Computed values

MnPtSi2 (P21) / PBEsol+DMFT / largest local d moment surviving at long times in the paramagnet: 0.934 μ_B / largest equal-time local magnetic moment of any d shell: 2.035 μ_B / quasiparticle mass enhancement: 2.119
Cu₆Sn (R3̄m) / SG4 / average volume per atom: 12.9 Å3/atom
KO₄Se (P1̄), +2.25% uniaxial strain along [100], other dimensions held / r²SCAN / E_strained − E_unstrained: 0.273 meV per atom / tension-positive uniaxial stress: 0.595 GPa
NaLi2CrO4 (I-42m), at 10 GPa / HSE06 / largest atomic spin magnetic moment: 0.978 μ_B
ordered Ag₂Cd₀.₅Hg₀.₅SnS₂Se₂ (P1) / HSE06 / calculated direct band gap: 0.891 eV
AuGeSb (F-43m), +2% uniaxial strain along [110] / r2SCAN-L / average volume per atom: 24.0 Å3/atom
La5Nb2O12 (C2/m), +2.25% uniaxial strain along [100], other dimensions held / PBEsol / density of states N(E) averaged over approximately E_F ± 0.4 eV: 0.106 states/eV per atom / E_strained − E_unstrained: 5.436 meV per atom / tension-positive uniaxial stress: 5.118 GPa
CoSc₅ (C2/m), +1% biaxial strain in the (001) plane / PBEsol / density of states N(E) averaged over approximately E_F ± 0.2 eV: 1.303 states/eV per atom / E_strained − E_unstrained: 1.530 meV per atom / mean in-plane stress σ_∥ (positive = tensile): 1.312 GPa
LaPdZn (Pnma), +2% uniaxial strain along [001], other dimensions held / PBEsol / density of states N(E) averaged over approximately E_F ± 0.4 eV: 0.651 states/eV per atom / E_strained − E_unstrained: 2.803 meV per atom / tension-positive uniaxial stress: 2.177 GPa
Al₃Co₄Cu (P4mm) / PBEsol / calculated density: 6.697 g cm⁻³ / average nearest-neighbor distance ⟨d_NN⟩: 2.419 Å / lattice parameter a: 2.905 Å / c lattice constant: 11.17 Å / ⟨d_NN⟩ (Cu site, 9-fold coordination): 2.484 Å
SOI2 (P21/m) / r2SCAN+D4 (remark: doubtful) / harmonic average of the effective mass of holes over crystal directions: 1.345 m_0
Br₆Ni₂Zn (P3̄1m) / rVV10 / average volume per atom: 24.5 Å3/atom